Computed values

r²SCAN+rVV10 gives La3MoAs5 (lanthanum molybdenum arsenide) (space group P63/m) (remark: the magnetic order is undecided) a largest site-resolved magnetic moment of 1.17 μ_B, a spontaneous magnetization of 0.09 T, an absolute DOS spin polarization at EF of 31 % and a FM stabilisation energy against the most favourable competing order of 1 meV per magnetic atom.
r2SCAN predicts that VWSi2 (vanadium tungsten silicide) (space group Pm) has a calculated energy band gap of 0.00 eV.
r²SCAN+U predicts that FeMoO3 (iron molybdenum oxide) (space group R-3) has a magnetic moment of 0.40 Bohr magnetons per atom.
r2SCAN predicts that ScNiSi (scandium nickel silicide) (space group P-62m) has a formation energy of -0.84 eV atom⁻¹.
r2SCAN gives FeAlGe2 (iron aluminum germanide) (space group P-3m1) a calculated energy band gap of 0.00 eV.
r2SCAN predicts that Co3Cu3H2 (cobalt copper hydride) (space group P-3m1) has a V/N of 9.0 Å³ per atom.
r2SCAN predicts that NO2YZr (space group P63cm) has a modulus of rigidity (G) of 79 GPa and a modulus of elasticity of 207 GPa.
PBEsol gives the (0 1 0) face of Co5AlSi2 (cobalt aluminum silicide) (space group Immm) an electron work function of 5.01 eV.
r²SCAN+U predicts that CrO5S (space group C2/c) (remark: the magnetic order is undecided) has a largest site-resolved magnetic moment of 1.81 μ_B, a spontaneous magnetization of 0.00 T and a FM stabilisation energy against the most favourable competing order of -1 meV per magnetic atom.
r2SCAN predicts that rock-salt magnesium polonide has a magnetic moment of 0.00 Bohr magnetons per atom.
r²SCAN+rVV10 gives GeS3 (space group C2) a formation energy of -0.28 eV atom⁻¹.
r2SCAN predicts that Sr3AlWN5 (strontium aluminum tungsten nitride) (space group P-1) has a calculated energy band gap of 2.15 eV.
r2SCAN predicts that Sc2TaN3 (scandium tantalum nitride) (space group P63/mmc) has a density of 7.96 g/cm³, a signed distance to the hull of all other phases (positive above) of 1 meV atom⁻¹, a cohesive energy per atom of 7.02 eV atom⁻¹ and a density of states at the Fermi level of 0.05 per eV per atom.
HSE06 gives AlVO4 (space group F-43m) a calculated energy band gap of 5.07 eV.
r²SCAN+rVV10 predicts that Fe2HfSe4 (space group P2/m) has a largest site-resolved magnetic moment of 3.45 μ_B, a spontaneous magnetization of 0.00 T and a FM stabilisation energy against the most favourable competing order of -76 meV per magnetic atom.
r2SCAN predicts that BaZrNbSe5 (barium zirconium niobium selenide) (space group P-1) has a formation energy of -1.56 eV atom⁻¹.